{"compound": "ordered Sr0.5Ca0.5O2", "space_group": "#5", "method": "r2SCAN", "remark": "signs depend on the cell's orientation", "piezoelectric stress constant (e34) [C m⁻²]": -0.01, "piezoelectric stress constant (e36) [C m⁻²]": -0.03}
{"compound": "Hf1 Nb1 O12 P3", "space_group": "#161", "method": "r2SCAN", "remark": "signs depend on the cell's orientation", "piezoelectric stress constant (e15) [C m⁻²]": 0.01, "piezoelectric stress constant (e22) [C m⁻²]": 0.06, "piezoelectric stress constant (e31) [C m⁻²]": 0.06, "piezoelectric stress constant (e33) [C m⁻²]": -0.04}
{"compound": "NbFeSb", "space_group": "F-43m", "method": "r2SCAN", "remark": "signs depend on the cell's orientation", "piezoelectric stress constant (e14) [C m⁻²]": -2.09}
{"compound": "Li1 N3 Si2", "space_group": "#36", "method": "r2SCAN", "remark": "signs depend on the cell's orientation", "piezoelectric stress constant (e15) [C m⁻²]": 0.25, "piezoelectric stress constant (e24) [C m⁻²]": 0.07, "piezoelectric stress constant (e31) [C m⁻²]": 0.48, "piezoelectric stress constant (e32) [C m⁻²]": 0.20, "piezoelectric stress constant (e33) [C m⁻²]": -0.83}
{"compound": "Mg2TeSe", "space_group": "P3m1", "method": "r2SCAN+rVV10 and r2SCAN", "remark": "signs depend on the cell's orientation", "piezoelectric stress constant (e15) [C m⁻²]": 0.13, "piezoelectric stress constant (e22) [C m⁻²]": -0.07, "piezoelectric stress constant (e31) [C m⁻²]": 0.15, "piezoelectric stress constant (e33) [C m⁻²]": -0.42}
{"compound": "ZnP2", "space_group": "Pna21", "method": "r2SCAN", "remark": "signs depend on the cell's orientation", "piezoelectric stress constant (e15) [C m⁻²]": 0.02, "piezoelectric stress constant (e24) [C m⁻²]": -0.02, "piezoelectric stress constant (e31) [C m⁻²]": -0.07, "piezoelectric stress constant (e32) [C m⁻²]": -0.05, "piezoelectric stress constant (e33) [C m⁻²]": 0.00}
{"compound": "lanthanum pyrosilicate (La2Si2O7)", "space_group": "#1", "method": "r2SCAN", "remark": "signs depend on the cell's orientation", "piezoelectric stress constant (e31) [C m⁻²]": -0.07, "piezoelectric stress constant (e32) [C m⁻²]": 0.16, "piezoelectric stress constant (e33) [C m⁻²]": 0.42, "piezoelectric stress constant (e34) [C m⁻²]": 0.24, "piezoelectric stress constant (e35) [C m⁻²]": -0.08, "piezoelectric stress constant (e36) [C m⁻²]": 0.05}
{"compound": "Mg3 O7 Ti2", "space_group": "#36", "method": "r2SCAN", "remark": "signs depend on the cell's orientation", "piezoelectric stress constant (e15) [C m⁻²]": 0.95, "piezoelectric stress constant (e24) [C m⁻²]": 3.36, "piezoelectric stress constant (e31) [C m⁻²]": 0.08, "piezoelectric stress constant (e32) [C m⁻²]": 1.63, "piezoelectric stress constant (e33) [C m⁻²]": 2.41}